Density: theory against experiment

V6O13 (C2/m): calculated: HSE06 3.95 g/cm³; PBE 3.856 g/cm³; r2SCAN 3.95 g/cm³ | experiment: 3.92 g/cm³; 3.9 g/cm³ (monoclinic)
Ag2CO3 (P21/m): calculated: PBE 5.595 g/cm³; PBEsol 6.18 g/cm³; r2SCAN 6.1 g/cm³ | experiment: 6.08 g/cm³ (298 K); 6077 kg/m³, or 6.077 g/cm³ (298 K); 6.1 g/cm³
H2O (P41212): calculated: r2SCAN 1.23 g/cm³ | experiment: 1.16 g/cm³ (ice IX); 1.15 g/cm³ (ice III, 110 K)
K2Pd(SCN)4 (P21/c): calculated: r2SCAN 2.27 g/cm³ | experiment: 2.37 g/cm³ (single crystal, flotation)
Gd(OH)3 (P63/m): calculated: PBE 5.359 g/cm³; r2SCAN 5.51 g/cm³; r²SCAN+rVV10 5.6 g/cm³ | experiment: 5.56 g/cm³
SbAsS3 (P21/c): calculated: r2SCAN 3.59 g/cm³; r²SCAN+rVV10 3.91 g/cm³ | experiment: 3.98 g/cm³ (getchellite, synthetic, X-ray density)
BNH3F3 (Pbca): calculated: r²SCAN+rVV10 2.03 g/cm³ | experiment: 1.85 g/cm³; 1.86 g/cm³ (298 K)
Ag2S (Fm-3m): calculated: PBEsol 7.291 g/cm³; PBE 6.774 g/cm³; LDA 7.55 g/cm³ | experiment: 6.68 g/cm³ (I, hi-argentite, cubic, 873 K)